Formula, Space group, System, Theory, Remark, Result
a single Au adatom at a close-packed step of Cu(100), -, -, RPBE, the same calculation in r2SCAN+rVV10 missed its lab check on metal adatoms, "E_ad at the lower side of the step edge (isolated-atom reference, negative = stable) -2.897 eV"
amorphous SiO2 film surface with an areal OH density of 4.1/nm², -, "reaction O-H* + Ru(tmm)(CO)3 → O-Ru(CO)3(tmm·H)* (Ru(tmm)(CO)3 = tricarbonyl(trimethylenemethane)ruthenium) at a full inhibitor layer of trimethoxy(propyl)silane (bound by Si(nPr)(OMe)3 + H* → SiC5H13O2* + CH4O; 2.8 per nm²), less one molecule per cell,, supercell area of 1.45 nm²", r2SCAN+rVV10, not checked against measurements; an unconfirmed saddle; one patch of a glass that a learned potential made; the slab has a lower form, "TS energy relative to separated reactants 0.65 eV; activation energy from the adsorbed state 1.49 eV; ΔE_TS = E_TS(with inhibitor) − E_TS(without inhibitor), best site on each surface 0.48 eV"
"Ge(111), with one H on each top Ge atom, after replacing 2.4 H per nm² by I", -, "reaction H(surface) + 1/2 I2(g) → I(surface) + 1/2 H2(g), 1.25 nm² cell", RPBE//r2SCAN+rVV10, r2SCAN+rVV10 missed its lab check on metals, average ΔE of reaction over the coverage range from zero to the present coverage -0.81 eV
rearranged configuration of the OH-covered amorphous InGaZnO4 surface after exchange of 0.9 OH groups per nm² for Cl, -, cell area 1.16 nm², r2SCAN+rVV10, one patch of a glass that a learned potential made, number of cleaved back bonds in the supercell 0.0
elementary step Ru(cyclo[C(CH2CH2)CHCHCHCHCH])(ads) → Ru(ads) + cyclo[C(CH2CH2)CHCHCHCHCH](ads) on the Ru(10-15) surface, -, -, harmonic transition-state theory on RPBE//rev-vdW-DF2, "the barrier may be too low, as DFT didn't follow the whole path", "log10 of the forward rate constant in s⁻¹ at 200 °C -1.4; log10 of the forward rate constant in s⁻¹ at 300 °C 1.0; log10 of the forward rate constant in s⁻¹ at 400 °C 2.7; log10(k_rev/s⁻¹) at 300 °C, per site at unit coverages 2.8"
monoclinic zirconium(IV) oxide, "P2_1/c, #14", "oxygen divacancy, charge +1, spin 1/2, on the O site with 4 Zr at a mean 2.21 Å and the O site with 3 Zr at a mean 2.09 Å, about C1 symmetry, nucleus: Zr with 6 O at 2.05 to 2.18 Å, 4.14 Å from the atom with the most spin", r2SCAN on HSE06 geometries, not checked against measurements, ⁹¹Zr nuclear quadrupole coupling constant (NQCC) -63.8 MHz
a-InGaO (In:Ga = 3:1), -, "Ga atom (with a share of the trapped electrons; neighbours O at 1.87, 2.00, 2.04 and 2.08 Å; nearest metal In at 2.64 Å; 1.99 Å from the defect) at an O vacancy (charge 0; the missing O was bonded to 1 In and 2 Ga; nearest metals Ga at 2.0 Å, In at 2.0 Å, Ga at 2.7 Å, Ga at 3.2 Å and In at 3.5 Å)", r2SCAN ΔSCF, not checked against measurements; a learned potential made the glass, core-electron binding energy shift ΔCEBE of Ga 2p from the Ga mean in the defect-free film -0.32 eV
CH2C(O)CHC(C)O/Mo(321), -, -, r2SCAN+rVV10//rev-vdW-DF2, the same calculation in rev-vdW-DF2 missed its lab check, "ΔE_form with CH4, H2O and H2 gases as the energy reference 3.05 eV"
diamond cubic elemental silicon, "Fd-3m, #227", "substitutional Ni dopant, total magnetization (μB): 1 for q = +1, 0 for q = 0", r2SCAN, "the spin is unsure; such barriers missed their lab check, and real ones can be far lower", "Marcus electron-capture barrier, q = +1 0.83 eV; classical barrier for hole capture at charge state 0 (configuration-coordinate diagram) 0.00 eV; Marcus barrier height for hole trapping at the defect with charge 0 0.00 eV"
"hydroxylated monoclinic HfO2(-111), with 2.3 terminal OH and 2.3 bridging OH per nm²", -, "C atom (bonded to 3 H and S) of intact adsorbed MeSH, coverage 0.76 per nm²", PBEsol ΔSCF on r2SCAN+rVV10 geometries, not checked against measurements, core-level C 1s binding-energy shift (relative to C bonded to 3 H and S in gaseous MeSH) -1.22 eV
β-Si3N4, P63/m, "O on N's site, 2c (on the threefold axis) N site, charge +1, no free-carrier scattering, 1e20 defects/cm³, averaged over directions", HSE06 (partly with r2SCAN force constants) + T-matrix and Boltzmann transport, the same calculation in r2SCAN missed its lab check on dopants that give free carriers; the defect's scattering is probably a little low; this method makes the pure crystal's conductivity far too high, phonon heat conductivity at a temperature of 200 K 330 W/m·K; phonon heat conductivity at a temperature of 400 K 127 W/m·K; phonon heat conductivity at a temperature of 600 K 77.0 W/m·K
HfZrO4 (hafnium zirconate), "Pc, #7", "Cu at the Hf position, total magnetization (μB): 3 for q = 0, 2 for q = -1", HISS, "the same atoms are lower as another defect; the spin is unsure; a lower electronic state was found; a real capture probably passes through an excited state; such barriers missed their lab check, and real ones can be far lower", "Marcus electron-capture barrier, q = 0 2.49 eV"
the gas-phase dissociative ionization e⁻ + Ir(C5Me5)(C2H4) → Ir(C2H4)⁺ + C5Me5 + 2 e⁻, -, -, ωB97M-V//ωB97X-D3(BJ), not checked against measurements, thermodynamic threshold energy at 0 K 11.48 eV
amorphous In-Zn oxide (In:Zn = 5:1), -, "In atom (neighbours O at 2.06, 2.10, 2.12, 2.27 and 2.42 Å; nearest metal In at 3.24 Å; 2.0 Å from the defect) at an O vacancy (charge +1; the missing O was bonded to 3 In; nearest metals In at 1.9 Å, In at 2.0 Å, In at 2.1 Å, In at 3.5 Å and In at 3.8 Å)", r2SCAN, not checked against measurements; a learned potential made the glass; it may ionize in a larger cell; this method's Ga and In couplings were 30 to 70% too small in two measured radicals; the isotropic part lacks core polarization; this form is never the stable one in HSE06, a_iso(¹¹⁵In) 945 MHz; principal value of A(¹¹⁵In) with the smallest magnitude 913 MHz; principal hyperfine parameter A_ii of ¹¹⁵In (second largest in magnitude) 918 MHz; largest-magnitude eigenvalue of the In-115 hyperfine matrix 1003 MHz
hexagonal boron nitride, -, "defect pair of a H interstitial defect and a H interstitial defect, at the measured lattice, charge -1, spin 1/2, about C2h symmetry, nucleus: N with 3 B at 1.44 to 1.45 Å, 3.49 Å from the atom with the most spin, mean of 2 alike", HSE06, this charge is never the stable one, ¹⁴N principal hyperfine coupling constant (smallest in magnitude) -0.09 MHz; ¹⁴N HFC principal value A_ii (second largest in magnitude) -0.30 MHz; largest-magnitude principal value of the ¹⁴N hyperfine tensor 0.56 MHz; core spin-polarisation contribution to the ¹⁴N Fermi contact term -0.27 MHz
elementary step CHC* → CH* + C* on the Ni termination of δ-Ni2Si(100) in the b < a < c cell setting, -, -, rev-vdW-DF2, -, "C–C distance at the transition state (breaking bond) 2.15 Å; ν‡ (magnitude of the imaginary frequency, fixed slab) 300 cm⁻¹; Bader charge on the adsorbate in the transition state (net) -1.52 e; zero-point energy correction to the forward activation energy -0.06 eV"
an O vacancy in amorphous In-Ga-Zn oxide (In:Ga:Zn = 2:3:1), -, mean over sites, r2SCAN + transition-state theory, a learned potential made the glass; not checked against measurements, "log10 vacancy hopping rate [s⁻¹], lowest-E_a jump, charge +2, 100 °C 4.2; log10 vacancy hopping rate [s⁻¹], lowest-E_a jump, charge +2, 250 °C 6.7; log10 vacancy hopping rate [s⁻¹], lowest-E_a jump, charge +2, 400 °C 8.0"
RuO4 adsorbed on the W(110)(2×1)-O surface with O in threefold hollows at 1/2 ML, -, "molecular adsorption, coverage 0.88 nm⁻²", r2SCAN+rVV10, "at best metastable, as a reacted form is lower in r2SCAN+rVV10", "surface distortion energy 1.67 eV; E(adsorbate in adsorbed geometry) − E(relaxed free adsorbate) 3.96 eV; interaction energy (E_int) of the distorted fragments, adsorbate and surface -9.68 eV; nonlocal correlation contribution to the adsorption energy (dispersion) -0.52 eV; ΔE_ZPE on adsorption 0.03 eV; highest harmonic wavenumber of the adsorbate 986 cm⁻¹"
"one Rh atom on suspended single-layer 1H-WS2 with a vacancy cluster of one W plus three nearest-neighbour S atoms, cut from the top face", -, -, HSE06+rVV10 on r2SCAN+rVV10 geometries, not checked against measurements; leaving the opening costs more, "penetration barrier from above, relative to the landing site 0.76 eV; penetration barrier from below, relative to the landing site 0.76 eV"